Within PBEsol, NaAlSnTe3Se (P1) is found to have a calculated band gap of 1.17 eV. Within HSE06+D3(BJ), AlPSe<sub>3</sub> (#12) is found to have a volume of 24.0 Å^3/atom. Within r2SCAN, MgPb<sub>3</sub>Sn<sub>2</sub>Te<sub>6</sub> (#12) (at p = 8 GPa) is found to have a volume of 28.5 Å^3/atom. Within r²SCAN+SOC, HgGa<sub>2</sub>PbBr<sub>4</sub> (#12) is found to have an E<sub>f</sub> of -0.69 eV per atom.